First-principles data

| Compound | Space group | System | Theory | Remark | Result |
|---|---|---|---|---|---|
| clean Ru(0001) | - | etch step NF3(g) → F (on 2 Ru) + 2 F (each on 3 Ru) + N (on 1 Ru) (NF3 breaking its N-F bond), 1.01 nm² cell | r2SCAN+rVV10 | - | Bader charge of the reacting Ru atom in the activated complex 0.00 e; Bader charge of the reacting N atom in the activated complex 0.60 e; Bader charge of the reacting F atom in the activated complex -0.33 e |
| TiN(111), with a full layer of O in the places of the next N, and H on one O in three | - | 0.93 nm² cell | r2SCAN+rVV10 | - | vacuum level relative to the Fermi level, E_vac − EF 3.53 eV |
| the gas-phase dissociative electron attachment e⁻ + GeClI → GeI⁻ + Cl | - | - | ωB97M-V//ωB97X-D3(BJ) | not checked against measurements | reaction threshold energy from thermochemistry at 0 K 2.48 eV |
| the gas-phase ion-pair formation e⁻ + WH2Cl3 → WH2Cl2⁺ + Cl⁻ + e⁻ | - | - | PBE0-D3(BJ)//ωB97X-D3(BJ) | not checked against measurements; a structure keeps a stray imaginary mode | reaction threshold energy from thermochemistry at 0 K 8.27 eV |
| Pca2₁ Hf0.5Zr0.5O2 with 6.25% Gd on cation sites and 3.12% F on anion sites | - | stress-free, one quasi-random Hf15Zr15Gd2O62F2 cell, single domain, axis 1 the long one and 3 along the polarization as counted from fluorite | LDA | not checked against measurements | piezoelectric modulus d33 -3.1 pm/V; piezoelectric modulus d31 -0.9 pm/V; piezoelectric modulus d32 -2.3 pm/V; piezoelectric modulus d15 -1.7 pm/V; piezoelectric modulus d24 8.5 pm/V; effective thin-film piezoelectric constant d33,f, clamped in plane, along c -4.27 pm/V |
| wurtzite GaN | P63mc | Ga on N's site, charge +4 | r2SCAN | - | ⟨q_Bader⟩ over 3 Ga atoms at 3.3 Å from the defect centre 1.61 e; ⟨q_Bader⟩ over 3 N atoms at 3.7 Å from the defect centre -1.58 e; Bader charge of one N atom 3.9 Å from the defect center -1.60 e |
| amorphous InGaZnO4 | - | Zn atom (bonded to 4 O; 3.24 Å from the defect) at interstitial H (charge -1; as H on metal; nearest metals Ga at 1.6 Å, In at 2.5 Å, In at 2.8 Å, In at 3.1 Å and Ga at 3.2 Å) | r2SCAN | such values missed their lab check; a learned potential made the glass; usually not the lowest form at this charge; the sign means little, as η is near 1 | ⁶⁷Zn quadrupole coupling C_Q (eQV_zz/h) -19.1 MHz; asymmetry ηQ of the quadrupole coupling tensor 0.99 |
| bare NiAl(110) | - | Co atom (bonded to 3 C and N, and to Al of the surface) of intact adsorbed Co(CO)3(NO), coverage 1.08 per nm² | RPBE ΔSCF on r2SCAN+rVV10 geometries | not checked against measurements; less sure for a transition metal in a compound | Co 2p3/2 core-level shift relative to Co bonded to N and 3 C in gas-phase Co(CO)3(NO), with the work function of the adsorbate-free surface added -3.28 eV |